| Crystal | System | Method | Remark | Zn 2p3/2 BE shift from the substrate signal [eV] |
|---|---|---|---|---|
| hydroxylated wurtzite ZnO(10-10), with 3.0 terminal OH, 3.0 bridging OH and 3.0 H2O per nm² of surface | surface Zn atom (bonded to 4 O, and to O of the adsorbate; 1.4 Å below the adsorbate-free surface's top heavy atom) beside reacted HCOOH (split into CHO2 (on Zn) and H (on O)), adsorbed at an areal density of 0.75/nm² | HSE06 ΔSCF on r2SCAN+rVV10 geometries | other products may be lower | 0.49 |